Q: What does DFT (PBEsol) give for tetragonal Mg2ZnGe2O7 (space group #113) (remark: doubtful)?
A: The directionally averaged hole effective mass (harmonic mean) is 2.796 mₑ.

Q: What does DFT (PBEsol) give for trigonal Cd2Mg2SSe3 (space group #156)?
A: The directionally averaged hole effective mass (harmonic mean) is 0.385 mₑ, the arithmetic mean of the Voigt and Reuss shear moduli is 15.27 GPa, the isotropic Young's modulus in the Voigt–Reuss–Hill (VRH) scheme is 41.74 GPa, the stiffness matrix element C11 is 74.12 GPa and the stiffness matrix element C12 is 44.87 GPa.

Q: What does r2SCAN+rVV10 give for rhombohedral SnAt2 (space group #166) (at the lattice parameters of PbAt2)?
A: The directionally averaged hole effective mass (harmonic mean) is 0.665 mₑ.

Q: What does DFT (PBEsol) give for tetragonal B2CSe (space group #122)?
A: The directionally averaged hole effective mass (harmonic mean) is 0.347 mₑ.

Task: estimate the r2SCAN+D3(BJ) result for C14H18Br2N2Pd (space group P-1) (at 2 GPa) (remark: doubtful).
Answer: directionally averaged hole effective mass (harmonic mean) 4.138 mₑ

Task: estimate the r2SCAN meta-GGA result for triclinic C8H7ClO2Ru (space group #2) (remark: doubtful).
Answer: directionally averaged hole effective mass (harmonic mean) 7.775 mₑ

Q: What does vdW-DF-cx give for CaHfN2 (space group P4/nmm)?
A: The directionally averaged hole effective mass (harmonic mean) is 0.564 mₑ.

Task: estimate the mTASK result for rhombohedral CH6BF4N3 (space group #160) (2 GPa) (remark: doubtful).
Answer: directionally averaged hole effective mass (harmonic mean) 4.410 mₑ

Task: estimate the DFT (PBEsol) result for tetragonal PbTaNO2 (space group #123).
Answer: directionally averaged hole effective mass (harmonic mean) 0.302 mₑ, arithmetic mean of the Voigt and Reuss shear moduli 113.2 GPa, isotropic Young's modulus in the Voigt–Reuss–Hill (VRH) scheme 288.9 GPa, stiffness matrix element C11 421.7 GPa and stiffness matrix element C12 114.1 GPa

Task: estimate the DFT (PBEsol) result for tetragonal BeCd4S5 (space group #82) ((001) biaxial strain, ε = +0.75%).
Answer: directionally averaged hole effective mass (harmonic mean) 0.398 mₑ, E_strained − E_unstrained 0.430 meV atom⁻¹ and average of the two in-plane principal stresses (tension taken as positive) 0.484 GPa

Task: estimate the TASK result for InSeS (space group P21/c).
Answer: directionally averaged hole effective mass (harmonic mean) 0.995 mₑ

Task: estimate the MVS result for trigonal GaBN2 (space group #156) ((0001) biaxial strain, ε = -1%).
Answer: directionally averaged hole effective mass (harmonic mean) 0.697 mₑ

Q: What does DFT (PBEsol) give for vacancy-ordered double perovskite cesium platinum iodide (remark: doubtful)?
A: The directionally averaged hole effective mass (harmonic mean) is 0.758 mₑ.

Q: What does r2SCAN meta-GGA give for monoclinic CsRbAg6Te4 (space group #12)?
A: The directionally averaged hole effective mass (harmonic mean) is 0.546 mₑ.

Q: What does PBEsol+D3(BJ) give for orthorhombic BaSr3O3 (space group #44)?
A: The directionally averaged hole effective mass (harmonic mean) is 0.544 mₑ.

Task: estimate the OFR2 result for Ni2FeTaO6 (space group R3).
Answer: directionally averaged hole effective mass (harmonic mean) 2.303 mₑ and largest local magnetic moment (spin contribution) 3.915 μ_B

Q: What does r2SCAN meta-GGA give for monoclinic C8H8I4 (space group #14)?
A: The directionally averaged hole effective mass (harmonic mean) is 1.257 mₑ.

Q: What does LAK give for Cd4SnSiO8 (space group P2/m) (at 6 GPa)?
A: The directionally averaged hole effective mass (harmonic mean) is 5.644 mₑ.

Task: estimate the DFT-LDA result for CH4N2Se (space group Pmc21).
Answer: directionally averaged hole effective mass (harmonic mean) 1.042 mₑ

Q: What does r2SCAN meta-GGA give for La4PtO8 (space group Cmmm) (remark: doubtful)?
A: The directionally averaged hole effective mass (harmonic mean) is 9.212 mₑ.

Task: estimate the rVV10 result for monoclinic C7H7NO2Se4 (space group #14).
Answer: directionally averaged hole effective mass (harmonic mean) 2.316 mₑ, arithmetic mean of the Voigt and Reuss shear moduli 7.97 GPa, isotropic Young's modulus in the Voigt–Reuss–Hill (VRH) scheme 20.57 GPa and ν_VRH 0.291

Task: estimate the DFT-LDA result for tetragonal Cs2PbF2I4 (space group #139) (remark: doubtful).
Answer: directionally averaged hole effective mass (harmonic mean) 0.831 mₑ

Task: estimate the SCAN+rVV10 result for tetragonal Hf2SiGeO8 (space group #119).
Answer: directionally averaged hole effective mass (harmonic mean) 2.545 mₑ and median optical transition energy 10.22 eV

Q: What does r2SCAN meta-GGA give for tetragonal cesium tetrafluoromanganate(II) (space group #139) (remark: not the ground state)?
A: The directionally averaged hole effective mass (harmonic mean) is 1.282 mₑ, the arithmetic mean of the Voigt and Reuss shear moduli is 15.56 GPa, the isotropic Young's modulus in the Voigt–Reuss–Hill (VRH) scheme is 41.07 GPa, the stiffness matrix element C11 is 67.86 GPa, the stiffness matrix element C12 is 27.48 GPa and the stiffness matrix element C13 is 23.22 GPa.

Q: What does PBEsol+D3(BJ) give for tetragonal strontium indate (space group #139)?
A: The directionally averaged hole effective mass (harmonic mean) is 1.553 mₑ, the arithmetic mean of the Voigt and Reuss shear moduli is 54.60 GPa, the isotropic Young's modulus in the Voigt–Reuss–Hill (VRH) scheme is 144.0 GPa, the stiffness matrix element C11 is 226.9 GPa and the stiffness matrix element C12 is 55.43 GPa.

Task: estimate the mBEEF result for triclinic C3H6N10O3 (space group #1) (4 GPa).
Answer: directionally averaged hole effective mass (harmonic mean) 1.892 mₑ

Task: estimate the r2SCAN meta-GGA result for triclinic Cd8Mg2SeSTe8 (space group #1) (6 GPa).
Answer: directionally averaged hole effective mass (harmonic mean) 0.286 mₑ

Task: estimate the DFT (PBEsol) result for hexagonal Bi2Si3O9 (space group #176) (+2.4% axial strain in the [1-100] direction).
Answer: directionally averaged hole effective mass (harmonic mean) 2.071 mₑ, E_strained − E_unstrained 2.592 meV atom⁻¹ and σ (uniaxial, tension positive) 2.724 GPa

Task: estimate the r2SCAN+D3(BJ) result for monoclinic C5FeO5 (space group #15) (4 GPa) (remark: doubtful).
Answer: directionally averaged hole effective mass (harmonic mean) 5.239 mₑ

Q: What does rev-vdW-DF2 give for monoclinic YInCl6 (space group #15)?
A: The directionally averaged hole effective mass (harmonic mean) is 1.502 mₑ.

Task: estimate the DFT (PBEsol) result for NaBe4As3 (space group R-3m).
Answer: directionally averaged hole effective mass (harmonic mean) 0.317 mₑ

Q: What does r2SCAN meta-GGA give for orthorhombic Tl3Na6SbAs2O12 (space group #23) (remark: doubtful)?
A: The directionally averaged hole effective mass (harmonic mean) is 1.468 mₑ.